Simulation summary

compound & symmetry & functional & atomic volume [Å³/atom] \\
\hline
scheelite SrWO4 & I41/a & CHGNet 0.3.0 (machine-learned potential) & 15.3 \\